Q: What does GGA-PBEsol give for La2Co2Sn intermetallic [R-3m]?
A: The N(E) within ~0.2 eV of EF is 1.066 states/eV per atom.

Q: What does GGA-PBEsol give for Ti4RuAu intermetallic [P4/mmm] (+1.2% uniaxial deformation along [001]) (remark: doubtful)?
A: The strain energy per atom is 0.540 meV per atom.

Q: What does r²SCAN+rVV10 give for C8H18N2Se4 [C2/m]?
A: The hole effective mass (harmonic mean over directions) is 2.314 m_e.

Task: estimate the r²SCAN+D3(BJ) result for ScSb5Te9 [P3m1].
Answer: electron effective mass m* 0.19 m_e

Q: What does r²SCAN give for ScNi4Co intermetallic [F-43m]?
A: The ΔEf is -0.23 eV atom⁻¹.

Q: What does rVV10 give for the rhodium copper fluoride RhCuF6 [Cm] (remark: doubtful)?
A: The N(E) within ~0.4 eV of EF is 0.580 states/eV per atom, the spin polarization near the Fermi level is -40.63 %, the maximum local spin moment is 0.885 Bohr magnetons and the ΔE relative to the C2/m ordered structure (100% unlike pairs) is 21.90 meV per atom.

Q: What does GGA-PBEsol give for TaRh3Co3Al intermetallic [Amm2] (shear strain of +1.5% between the [001] and [010] directions)?
A: The N(E) within ~0.2 eV of EF is 0.945 states/eV per atom, the strain energy per atom is 1.031 meV per atom and the shearing stress is 1.734 GPa.

Task: estimate the HSE result for Pd7AgCuSn3 intermetallic [Imm2].
Answer: theoretical electronic band gap 0.00 eV

Task: estimate the GGA-PBEsol result for the gallium aluminum nitride GaAl2N3 [P3m1] (remark: doubtful).
Answer: electron effective mass m* 0.25 m_e

Task: estimate the GW (G₀W₀@PBEsol) result for Al7Sb5As2 [R3m].
Answer: theoretical electronic band gap 1.26 eV

Q: What does TASK give for CoPd5 intermetallic [R32] ((0001) biaxial strain, ε = -1%)?
A: The N(E) within ~0.2 eV of EF is 0.994 states/eV per atom, the spin polarization near the Fermi level is -72.89 % and the maximum local spin moment is 2.386 Bohr magnetons.

Task: estimate the PBEsol+DMFT result for the zirconium niobium antimonide Zr2NbSb [P4/mmm].
Answer: largest long-lived d-shell local moment in the paramagnetic state 0.145 Bohr magnetons, instantaneous d-shell moment (maximum over sites) 1.719 Bohr magnetons and mass enhancement m*/m 1.061

Q: What does GGA-PBEsol give for Bi2CN2O2 [P-3m1] ((10-10) biaxial strain, ε = -1.2%)?
A: The strain energy per atom is 2.303 meV per atom and the half-trace of the in-plane stress tensor (compression negative) is -1.841 GPa.

Q: What does HSE give for Al2Ga3AsNP3 [C222_1] ((001) in-plane biaxial strain of +1.5%, no out-of-plane cell relaxation)?
A: The theoretical electronic band gap is 1.82 eV.

Q: What does r²SCAN+D3(BJ) give for C4H6N2S2Sn [Pmmn] (P = 3 GPa)?
A: The electron effective mass m* is 0.87 m_e.

Q: What does r²SCAN+D4 give for C6H3Cl2NO2 [P21/m] (at 2 GPa) (remark: doubtful)?
A: The hole effective mass (harmonic mean over directions) is 3.662 m_e.

Task: estimate the GGA-PBEsol result for TiN [P63/mmc] (at 1.5 GPa) (remark: doubtful).
Answer: mean magnitude of the group velocity on the Fermi surface 3.605 10⁵ m/s

Q: What does MACE-MPA-0 (machine-learned potential) give for Mn4C2PSe [P-6m2] (remark: without LO-TO splitting)?
A: The ω_max(Γ) is 427 1/cm.

Task: estimate the GGA-PBEsol result for MoRu12 [Im-3] (+0.75% biaxial strain in the (001) plane).
Answer: theoretical electronic band gap 0.00 eV

Task: estimate the r²SCAN result for AlGa intermetallic [Cmcm] (remark: doubtful).
Answer: N(E) within ~0.2 eV of EF 0.492 states/eV per atom and mean magnitude of the group velocity on the Fermi surface 11.14 10⁵ m/s

Q: What does HSEsol give for Al5GaAs4Sb2 [P3m1] (shear strain of +1.8% between the [0001] and [1-100] directions)?
A: The theoretical minimum direct band gap is 0.539 eV.

Q: What does RPA@r²SCAN give for LiNbIrGa intermetallic [F-43m] (remark: doubtful: it includes the strain energy of another functional's geometry)?
A: The ΔEf is -0.62 eV atom⁻¹.

Q: What does LDA give for SbS2 [C2/m] ((001) biaxial strain, ε = +1.5%) (remark: doubtful)?
A: The hole effective mass (harmonic mean over directions) is 0.271 m_e.

Q: What does HSE give for Be2BO3H [R-3c] ((0001) biaxial strain, ε = +1.5%)?
A: The mean atomic volume is 9.7 Å^3/atom.